HSE06 on r²SCAN geometries gives a hydroxyl's O at interstitial H (charge -1; with two electrons trapped on metals) in amorphous In-Ga-Zn oxide (In:Ga:Zn = 2:3:1) (remark: such values missed their lab check; a learned potential made the glass; some sites may ionize in a larger cell; some sites aren't minima in HSE06; some sites include a lasting rearrangement of the glass; most sites are probably less stable than at charge +1) a mean magnitude of the ¹⁷O quadrupolar coupling constant C_Q over the 4 sites coordinated by 2 In and 1 Zn of 4.67 MHz, a size of the quadrupole coupling C_Q of ¹⁷O, mean over the 3 sites where it's bonded to 3 In of 5.25 MHz, a mean magnitude of the ¹⁷O quadrupolar coupling constant C_Q over the 7 sites coordinated by 1 In and 1 Ga of 6.18 MHz and a mean magnitude of the ¹⁷O quadrupolar coupling constant C_Q over the 3 sites coordinated by 1 In and 1 Zn of 5.66 MHz. DFT-PBEsol predicts that Fe_3 cluster on an h-BN monolayer (lowest total energy among the structures sampled, no cluster-surface reaction) (remark: the same calculation in r2SCAN+rVV10 missed its lab check) has a per-atom dissociation energy of the supported cluster into isolated adatoms of 1.95 eV, a detachment energy of one atom to an isolated adatom of 3.22 eV, a formation energy per atom relative to the bulk metal of 3.14 eV and a cluster binding energy per atom with respect to atoms in vacuum (> 0 if bound) of 2.52 eV. DFT-PBEsol predicts that Al(111)-supported Nb3 cluster (lowest total energy among the structures sampled, no cluster-surface reaction) (remark: the same calculation in r2SCAN+rVV10 missed its lab check) has a per-atom dissociation energy of the supported cluster into isolated adatoms of 1.53 eV, a detachment energy of one atom to an isolated adatom of 2.18 eV and a formation energy per atom relative to the bulk metal of 1.65 eV. DFT (r2SCAN) gives P on Si's site next to interstitial N in 4H-SiC in P63mc (4H polytype, charge +1, C1 symmetry, atom: the defect's P, with 4 C as neighbours) an ω_E (stiffest axis, all other atoms clamped) of 593 cm-1, an Einstein wavenumber along the intermediate principal axis (all other atoms fixed) of 525 cm-1 and a ν̃_E (softest axis, all other atoms fixed) of 512 cm-1. PBE0-D3(BJ) on r²SCAN+rVV10 geometries predicts that the reaction W-O + H2S → W-SH + H-O of one molecule with one W-O bond in WO3 (amorphous) (at a typical W–O–W linkage of 109°, breaking bond 1.93 Å, target W bonded to 6 O, leaving O to 2 W) (remark: not checked against measurements; a learned potential made the glass; its cells are open ones, with large voids; the search is unsure in glasses with a metal) has an energy of the molecular precursor state relative to the gas-phase molecule plus the empty glass of -0.55 eV. rev-vdW-DF2 predicts that InMe3 adsorbed on bare WC(0001), ending in W (coverage 1.14 per nm², reacted: split into InCH3 (on W) and 2 × CH3 (on W), 2 In-C bonds opened) (remark: the same calculation in r2SCAN+rVV10 missed its lab check) has a reactive adsorption energy from the gas (negative if exothermic) of -4.60 eV. r²SCAN+rVV10 gives a surface N atom (bonded to 3 Si; 2.0 Å below the adsorbate-free surface's top heavy atom) beside reacted BCl3 (split into BCl2 (on N) and Cl (on Si)) on beta-Si3N4 (10-10) (clean surface) (θ = 0.76 nm⁻²) (remark: other products may be lower) a minimum bond distance r_min(N–Si) of 1.74 Å and a longest N–Si bond length of 1.77 Å. B3LYP-D4/C-PCM with no outer waters predicts that aqueous [Au(CH3N5)(OH)2(H2O)]⁺ (square planar, singlet, ligand bound by 1 ring N, protonated at ring N; ligand, in any protonation state: 5-aminotetrazolate) has a distance from the Au center to the ligand's coordinated ring nitrogen of 2.046 Å, a bond distance between gold and the hydroxyl oxygen of 1.961 Å and a r(Au–O_water) of 2.082 Å. ωB97M-V/SMD//B3LYP-D4 gives the attack of OH⁻, accompanied by N(CH3)4⁺, that cleaves the Si–N bond of Si(CH3)(OH)2-NHSiH3 (a molecular model of SiCN) in water (associative mechanism, 3 additional explicit waters, preformed etchant complex at 1 mol/L) (remark: this method missed its lab check; ωB97M-V's Si-N barriers are far below those from measured etch rates) a gas-phase electronic energy component of the Gibbs free energy of activation at 25 °C of -1.3 kJ/mol, a solvation contribution to the Gibbs free energy of activation (implicit solvent, 25 °C) of 63.5 kJ/mol, a zero-point energy contribution to the Gibbs free energy of activation at 25 °C of -2.0 kJ/mol, a thermal enthalpy contribution to ΔG‡ at 25 °C of -6.8 kJ/mol and an activation entropy term −TΔS‡ at 25 °C of 16.5 kJ/mol. LAK on r²SCAN geometries predicts that an In atom (bonded to 6 O; to 5 O without the defect; 3.21 Å from the defect) at an O vacancy (charge +2; the missing O was bonded to 2 In and 1 Zn; nearest metals Zn at 2.3 Å, In at 2.5 Å, In at 2.9 Å, Zn at 3.2 Å and In at 3.2 Å) in a-InZnO (In:Zn = 5:1) (remark: such values missed their lab check, which had only other elements; a learned potential made the glass) has a C_Q(¹¹⁵In) of 286 MHz. DFT (r2SCAN) gives N on O's site next to a vacancy of Y in cubic Y2O3 in Ia-3 (charge +1, C1 symmetry, local vibrational mode: the 2nd highest of 3 found about its light atoms, an asymmetric O-N-O stretch) (remark: its lab check passed, but had no case like this; the defect has a further local mode, which wasn't calculated) a Δω_harm (¹⁴N → ¹⁵N at the defect N) of -16.6 cm-1. DFT (r2SCAN) predicts that an Al2Se3 monolayer in the α-In2Se3 structural family (in a form with sixfold metals and the middle anion off-centre, on the polar form's lattice) (remark: not checked against measurements) has a relative energy with respect to the polar structure of 173.68 meV per 5-atom cell.